Computed values

Compound	Symmetry	Case	Method	Remark	Result
interstitial Sn in amorphous Ni55W45	-	relaxed from the largest voids, site-averaged	r2SCAN meta-GGA	this method missed its lab check; a learned potential made the glass; other atoms move most in some hops; single hops understate the barrier to diffusion	smallest single-jump activation barrier 2.18 eV
Rh (rhodium)	Fm-3m	vacancy-assisted antimony migration, Rh-site substitutional–vacancy pair, vacancy also on the Rh site	PBEsol on r²SCAN geometries	not checked against measurements	Em (3D) 2.12 eV; highest saddle-point energy for solute jumps, relative to the most stable solute–vacancy pair 0.92 eV; solute–vacancy binding energy (positive = attractive) 0.53 eV
monolayer HfSSe on monolayer HfSe2, Se-Hf-S from the bottom, in the stacking halfway between AbC AbC and AbC BcA	-	stacking written from the bottom layer up, anion sites capitalized, lattice mismatch fully accommodated by strain	optB86b-vdW	not checked against measurements; sensitive to the choice of valence shells	total energy referenced to the AbC AbC stacking order 29.98 meV per unit cell; van der Waals gap (distance between facing atomic planes) 3.205 Å
gaseous Co(CO)3(NO)	-	name: tricarbonyl(nitrosyl)cobalt	binary-encounter-Bethe (BEB) theory on G0W0 levels//ωB97X-D3(BJ)	not checked against measurements; spin-contaminated	total electron-impact ionization cross section at 10 eV 0.274 Å²; total electron-impact ionization cross section at 12 eV 0.829 Å²; total electron-impact ionization cross section at 15 eV 1.60 Å²; total electron-impact ionization cross section at 20 eV 3.92 Å²; total electron-impact ionization cross section at 30 eV 8.59 Å²; total electron-impact ionization cross section at 50 eV 13.3 Å²
As2Se3 in the amorphous state	-	reaction As-Se + H2 → As-H + H-Se of one molecule with one As-Se bond, for one 2.67 Å As–Se bond chosen for its low-energy transition state, attacked As coordinated by 3 Se, leaving Se by 2 As, As–Se–As angle 108°	r²SCAN+rVV10	not checked against measurements; a learned potential made the glass	insertion energy of the intact molecule from the gas phase to a site beside the bond in the empty glass 0.30 eV
m-zirconia	-	Hf_Zr-Al_Zr pair, charge 0, spin 1/2, about C1 symmetry, nucleus: O with 3 Zr at 2.05 to 2.20 Å, 2.76 Å from the atom with the most spin	HSE06 hybrid DFT	a lower, rearranged state exists	¹⁷O isotropic hyperfine coupling constant -8.38 MHz; axial component of the ¹⁷O hyperfine tensor, (A∥ − A_iso)/2 -6.70 MHz; atomic spin population (Voronoi partitioning) 0.037 electrons; atomic s spin population ρs (PAW sphere) 0.001 electrons; p-orbital spin population in the atom's PAW sphere 0.034 electrons
β-Si3N4(0001) with 6.0 NH2 and 6.0 NH per nm², after adding 2.7 HCl per nm²	-	one impact of a neutral 50 eV Ar atom, incident along the normal, on a line that passes 1.67 Å from Cl 1.9 Å above the top and 1.51 Å from H 0.5 Å above the top, slab at 0 K	RPBE on r²SCAN geometries	not checked against measurements; a longer run might end differently; one trajectory, not a mean	irreversible energy change: relaxed slab with the Ar and all ejecta at rest, over the untouched slab and the free projectile 12.05 eV
adsorbate-free Co(0001)	-	C atom (bonded to H, C and N; one of 2 alike) of intact adsorbed 1,3-dimethylimidazol-2-ylidene, at a coverage of 1.19/nm²	r²SCAN ΔSCF on r²SCAN+rVV10 geometries	its lab check passed, but had no case like this; the hole is probably overscreened in this small cell; a charge-transfer final state, so the main line may lie higher	binding energy of the C 1s photoemission line (zero at the Fermi level, calibrated using one measured line) 285.96 eV
bare Pt(111) substrate	-	ordered monolayer of the phosphonic acid C6H7O3P (R-PO(OH)2 → RPO3H* + ½ H2, R = phenyl)	BEEF-vdW on rev-vdW-DF2 geometries	not checked against measurements; a small difference, which magnifies errors; at one density or more, includes a rearrangement of the surface	incremental reaction energy per added molecule (4.28 → 5.00 nm⁻², negative if exothermic) 0.3 eV
an intermediate of the gas-phase ligand exchange Ti(N(CH3)2)4 + SiH2Cl2 → TiH(N(CH3)2)3 + SiHCl2N(CH3)2	-	singlet, with both the old and the new bonds	r²SCAN-D4//ωB97X-D3(BJ)	not checked against measurements	H_rel (298 K, separated reactants as zero) -10.9 kJ mol⁻¹
gas-phase protolysis MoH2(EtCp)2 + HCOOH → MoH(EtCp)2(HCOO) + H2	-	-	transition-state theory with Eckart tunneling on ωB97M-V//ωB97X-D3(BJ)	this method missed its lab check on rates	log10 rate constant (cm3 molecule-1 s-1, 100 °C, high-P limit) -33.8; log10 rate constant (cm3 molecule-1 s-1, 200 °C, high-P limit) -29.7; log10 rate constant (cm3 molecule-1 s-1, 300 °C, high-P limit) -27.0; log10 rate constant (cm3 molecule-1 s-1, 400 °C, high-P limit) -25.1
near-interfacial O_i defect in an a-SiO2/a-InGaZnO4 stack	-	host a-SiO2, depth from interface 1: 1.8 Å, bonded neighbors: 2 Si at q = +2, 2 Si at q = -2	HSE06 hybrid DFT	one site in one model	net spin moment, q = -1 1 μ_B; nearest-neighbor distance of the O atom, to Si, charge state -1 1.606 Å; atomic charge of O in the intrinsic atomic orbital basis, charge state -1 -0.90 e; largest atomic Hirshfeld spin population, on O, charge state -1 0.69 μ_B
beryllium-doped wurtzite Zn0.67Mg0.33O (4.17% of cation sites)	-	zero stress, one Zn30Mg16Be2O48 SQS supercell, coherent switching path through the planar layered-hexagonal structure	r2SCAN meta-GGA	not checked against measurements	polarization reversal barrier 69.6 meV per formula unit; end-point energy difference of the switching path (final minus initial) at fixed dopant arrangement -1.0 meV per formula unit; ferroelectric polarization Ps along c, half of the total reversal 2P_s 83.3 μC/cm²
bond-switch-generated a-SiO2 of normal density	-	one Cl2 molecule	transition-state theory on rev-vdW-DF2 on r²SCAN+rVV10 geometries	not checked against measurements; the glass is a bond-switching model; may hold only below about 10^4 Pa; uncertain by an order of magnitude or more; a real film may be far more permeable	lg P at 25 °C (permeability P in mol/(m·s·Pa), dilute permeant, median over 5 cells) -44.2
baddeleyite-type hafnium oxide	-	Ta_Hf-Sn_Hf pair, charge 0, spin 1/2, about C1 symmetry, nucleus: O with 3 Hf at 2.10 to 2.21 Å and 1 Sn at 2.36 Å, 2.36 Å from the atom with the most spin	HSE06 hybrid DFT	this charge is never the stable one	¹⁷O isotropic hyperfine coupling constant -65.9 MHz; axial component of the ¹⁷O hyperfine tensor, (A∥ − A_iso)/2 -7.12 MHz; ¹⁷O quadrupole coupling constant -1.40 MHz; nuclear quadrupole coupling asymmetry η 0.21; atomic spin population (Voronoi partitioning) 0.061 electrons; atomic s spin population ρs (PAW sphere) 0.007 electrons
a Ga vacancy near the interface of pseudomorphic Al0.25Ga0.75N on GaN(0001)	-	6.1 Å into the Al0.25Ga0.75N from interface 2, the N face, (000-1), of GaN against Al0.25Ga0.75N, at a site bonded to 4 N	HISS	one site in one model; a metastable level in HSE06; the defect moves or rebonds away from this site; includes a wider rearrangement of the stack; not converged with the cell's size; the same calculation in HSE06 missed its lab check	(+3/+2) charge transition level above the VBM of GaN 1.29 eV